Q: What does HSE06 on r2SCAN+rVV10 geometries give for a heterobilayer with SnS2 on top of polar CuGaP2Se6 (√3×√3 on 1×1, 30° twist, polar layer lattice-matched by strain, its polarization P directed toward SnS2, contact at its Cu-side surface) (remark: not checked against measurements)?
A: The valence-band offset ΔEv (SnS2 minus polar layer) is -1.271 eV, the energy of the highest SnS2 valence state with respect to the vacuum underneath the polar layer is -7.663 eV, the CB offset of SnS2 measured from the polar layer's CB edge is -0.551 eV and the energy of the SnS2 conduction band bottom minus the vacuum energy under the polar layer is -5.165 eV.

Task: estimate the HSE06 on r2SCAN+rVV10 geometries result for monolayer ZrSe2 on a polar monolayer of CuBiP2Se6 (√3×√3 on 1×1 cells, rotated by 30°, the polar layer strained to fit, the polar layer's dipole away from ZrSe2, which lies on its side without the Cu) (remark: not checked against measurements).
Answer: valence-band offset ΔEv (ZrSe2 minus polar layer) 0.157 eV, energy of the highest ZrSe2 valence state with respect to the vacuum underneath the polar layer -5.858 eV, CB offset of ZrSe2 measured from the polar layer's CB edge -0.835 eV and energy of the ZrSe2 conduction band bottom minus the vacuum energy under the polar layer -4.650 eV